{"formula": "InGaZnO₄ in the amorphous phase", "case": "O atom (neighbours Ga at 1.83 Å (which has 4 O), Zn at 1.98 Å (5 O), In at 2.04 Å (5 O)), no defects, quench #3, broadening = 1 eV, energy calibrated to expt. ZnO peak", "xc": "LAK with a full core hole on r²SCAN geometries", "remark": "not checked against measurements; a learned potential made the glass", "σ_peak (O K-edge absorption, 1st of 5 peaks) [Mb]": 0.82, "O K-edge XAS intensity at the top of peak 2 of 5 (as a cross section) [Mb]": 0.81, "σ_abs at the 3rd of 5 O K-edge peaks [Mb]": 0.44, "photoabsorption cross-section σ at O K-edge peak 4 of 5 [Mb]": 0.32, "photoabsorption cross-section σ at O K-edge peak 5 of 5 [Mb]": 0.40}